{"formula": "the transition state of the gas-phase oxidative addition IrCp(CO) + CH4 → IrH(CH3)Cp(CO)", "case": "triplet path", "xc": "ωB97X-D3(BJ)", "breaking carbon–hydrogen bond distance [Å]": 1.58, "C–H Mayer BO (bond being broken)": 0.36, "r_Ir–C (forming bond) [Å]": 2.22, "Mayer bond order of the forming Ir-C bond": 0.56, "r_Ir–H (forming bond) [Å]": 1.60, "Mayer bond order of the forming Ir-H bond": 0.63}